First-principles data

DD-RSH-CAM run on 4H-carborundum (#186), point defect Ga_C, lattice site of multiplicity 2 and Wyckoff letter b, bonded to 4 Si, bond lengths averaging 1.88 Å (remark: a charge may not be stable; this method missed its lab check) finished: highest stable charge state = 3 e
HSE06 run on N substituting for O, with F added, near the a-Al2O3/a-InGaZnO4 interface, 2.5 Å into the a-InGaZnO4 from interface 1 (remark: one site in one model; not checked against measurements) finished: Eb(F) at constant q = 0 (vs. free F atom, Eb > 0 means bound) = 3.09 eV
PBEsol run on β-Si3N4(0001) with 6.0 NH2 and 6.0 NH per nm², band of the bend of NH bonded to two Si (one mode per cell) at the reacting site before the step N-H* + SiH3(NiPr2) → N-SiH3* + HNiPr2, 1.5 nm² cell (remark: not checked against measurements) finished: integrated IR absorption intensity per cell, polarised along the surface normal = 9.4 km/mol
HSE06-D3(BJ)//r2SCAN+rVV10 run on Cu2O(100) with 5.6 bridging OH/nm² (model of native copper oxide), WCl5 adsorbed, in-plane cell area 1.43 nm² (remark: not checked against measurements; a lower, reacted state exists; an electron probably moves on adsorption; includes a rearrangement of the surface; its electronic state is in doubt) finished: molecular adsorption energy (negative if bound) = -2.03 eV
scalar-relativistic Hartree-Fock run on B + Tc system (two neutral atoms in free space), lowest state identified, spin-unrestricted SCF (remark: unlike r2SCAN's) finished: number of spin-up minus spin-down electrons with the atoms 0.8 Å apart = 2, number of spin-up minus spin-down electrons with the atoms 1 Å apart = 4
rev-vdW-DF2 run on the reaction Ti(CH3CH(CH2)CH3)Cl3* + H* → TiCl3* + CH3CH(CH3)CH3* on Al-terminated γ-TiAl(110) (remark: this method puts whole depositions too far uphill) finished: energy change of the surface reaction, each species adsorbed on its own = 0.13 eV
HSE06 + Boltzmann transport with a constant mean free path run on tetragonal BaPd2Sb2 (#139), r²SCAN geometry (remark: the same calculation in r2SCAN missed its lab check; without dispersion, so weakly bound layers or chains may lie too far apart) finished: nH(295 K) from the magnitude of the mean Hall coefficient = 14.7 ×10²² cm⁻³, μH/λ at 295 K (mean free path λ in nm) = 0.268 cm2/V·s
PBEsol run on asymmetric 60° (-3 3 -4)/(0 3 -1) GB in θ-phase CuAl2 (remark: not checked against measurements; sensitive to the k-points) finished: grain boundary energy = 0.31 J/m2
DD-PBE0 on HSE06 geometries run on diamond cubic Si (Fd-3m), Zn on Si's site next to interstitial F, charge +1, spin 1, about Cs symmetry, nucleus: Si with 4 Si at 2.34 to 2.36 Å, 6.81 Å from the atom with the most spin, mean of 2 alike (remark: the ground state is unsure; not fully relaxed; sensitive to the k-mesh) finished: N↑ − N↓ in the atom's Voronoi cell = 0.035 electrons
r2SCAN run on amorphous-phase InGaZnO4, O atom (bonded to 2 Ga and 2 Zn at 1.87 to 2.36 Å), defect-free, melt-quenched sample 5 (remark: such values missed their lab check; a learned potential made the glass) finished: ¹⁷O QCC (C_Q) = -3.52 MHz, asymmetry ηQ of the quadrupole coupling tensor = 0.67
LAK + Boltzmann transport with a constant mean free path run on Ba7Al13 (P-3m1), r2SCAN structure (remark: not checked against measurements) finished: orbital magnetoresistance with the field perpendicular to the current (three-axis average, field × mean free path = 100 T nm) = 1.8 %, orbital magnetoresistance with the field perpendicular to the current (three-axis average, field × mean free path = 1000 T nm) = 79 %, three-axis-averaged longitudinal orbital magnetoresistance at Bλ = 100 T·nm = 0.47 %, three-axis-averaged longitudinal orbital magnetoresistance at Bλ = 1000 T·nm = 6.6 %
r2SCAN+rVV10 run on a-C:H (36 at.% H, C96H54), one H2O molecule, TS for passage through one cell's bottleneck, a ring of 17 C, centre 1.56 Å from the closest atom of the undisturbed matrix, closest approach of guest O to host H 1.92 Å (remark: the glass is a bond-switching model; for the intact gas, which may also react with the glass) finished: overall charge on the molecule by Bader partitioning = -0.03 e, longest intramolecular bond length = 0.975 Å, maximum displacement magnitude among the glass matrix atoms = 0.58 Å, strain energy E_strain of the host glass = 0.52 eV